First-principles data

[PBEsol] Sr₂VNbO₆ (C2/m), ferromagnetically ordered: D(E) averaged from about 0.4 eV below to about 0.4 eV above E_F = 0.346 states/eV per atom